BaY2Te4 [#62] (gap: HSE06, wavelength: 750, thickness: 500) was studied in r²SCAN with independent particles and HSE06's gap, at long wavelengths, where its static refractive index in the independent-particle approximation equals 2.70 and its long-wavelength birefringence in the independent-particle approximation equals 0.058.

Within r²SCAN+U with independent particles and HSE06's gap, at long wavelengths, crednerite CuMnO2 (gap: HSE06, wavelength: 589, thickness: 100) is found to have a static refractive index in the independent-particle approximation of 2.40 and a long-wavelength birefringence in the independent-particle approximation of 0.419.